Calculated properties

compound & system & method & remark & segregation energy from the same sort of site in bulk CoSi2 (negative if bound) (most stable site) [eV] \\
\hline
Cl substituting for Co at the Σ3 (112)[1-10] symmetric tilt grain boundary in fluorite CoSi2 & 0.96 solute atoms per nm² & r²SCAN & not checked against measurements & -0.38 \\